At the r2SCAN+D4 level, monoclinic Sb₂AsS₂ [#12] shows a rigidity modulus of 21 GPa and an E of 52 GPa.

At the RPBE level, the cubic ordered In₀.₈₇₅Al₀.₁₂₅Sb (1 1 0) surface [#216] (remark: on the In3AlSb4 side of (110), nearest to Al) shows a dissociative adsorption barrier of gas-phase CO₂ (RPBE) of 1.98 eV.

According to DFT (r2SCAN), cubic Pr₃InO [#221] has a density of 7.27 g/cm3, an energy above the convex hull of competing phases of -78 meV atom⁻¹ and an electronic DOS g(EF) of 0.46 per eV per atom.

At the r2SCAN+rVV10 level, Ce5Sn3 [I4/mcm] shows a density of 7.16 g/cm3, an energy above the convex hull of competing phases of -27 meV atom⁻¹, a cohesive energy Ec of 4.74 eV atom⁻¹ and an electronic DOS g(EF) of 0.80 per eV per atom.

According to r2SCAN+rVV10, hexagonal Er₃CuSiS₇ [#173] (remark: 4f moments left out) has a net magnetic moment μ of 0.00 Bohr magnetons per atom.

According to r2SCAN+U, the tetragonal Y₃Fe₄GaO₁₂ (1 0 1) surface [#122] (remark: may be polar) has a surface energy γ of 1.54 J/m^2.

According to DFT (r2SCAN), trigonal Cs₂PdC₂ [#164] has a formation energy per atom of -0.05 eV atom⁻¹.

According to r2SCAN+rVV10, the tetragonal PbLa₂S₄ (1 1 0) surface [#122] has a surface energy γ of 0.82 J/m^2.

According to DFT (r2SCAN), orthorhombic Mn₃Co [#71] has a theoretical bandgap energy of 0.00 eV.

At the EOM-CCSD level, rhombohedral ordered LiI₀.₂Cl₀.₈ [#166] shows a F-centre mean absorption energy ⟨E_abs⟩ (EOM-CCSD) of 3.38 eV, an EOM-CCSD excitation energy of the lowest F-center sub-band of 2.33 eV and a splitting of the F-center band components at the EOM-CCSD level of 1.57 eV.

According to HSE06+D3, monoclinic BiGaSe₃ [#6] has a net magnetic moment μ of 0.00 Bohr magnetons per atom.

According to DFT (r2SCAN), cubic W₃Al [#223] has a lowest energy change on exchanging the positions of two dissimilar atoms of 2.02 eV.